DFT results

We ran r2SCAN+rVV10 on the Co monomer on Cu(100) with a quarter of the first-layer atoms replaced by Ir (remark: the added element's arrangement is assumed) and found that its d_TS(ad–Ir), shortest, lowest-barrier hop is 2.33 Å, its perpendicular height at the transition state for the most favourable hop, referenced to the clean surface's highest atom is 1.92 Å, its q_Bader at the saddle point of the easiest hop is 0.30 e and its abs(m_s) of the adatom from Hirshfeld partitioning, saddle point of the lowest-barrier hop is 2.26 μB.
When a single Ir adatom at a B step (with a triangular microfacet), with Co in every second site of its edge, of Ir(111) is calculated with PBEsol (remark: the adatom is metastable, as it's lower once it enters or rearranges the surface; the added element's arrangement is assumed), the closest Ir contact distance at the base of the step is 2.51 Å, the net Bader charge at the bottom of the step is -0.13 e and the magnitude of the Hirshfeld spin moment at the step's foot is 0.22 μB.